Formula  System  Method  Shortest As–N bond length (central atom to ligand) [angstrom]  Maximum centre-to-ligand As–N distance [angstrom]  R_As–O [angstrom]  N–As–N angle [°]  Smallest angle subtended at arsenic by its nitrogen and oxygen neighbours [°]  Largest ∠N–As–O [°]
gaseous As(NEtMe)2(OH)  name: bis(ethylmethylamino)(hydroxy)arsine  ωB97X-D3(BJ)  1.819  1.862  1.794  96  94  104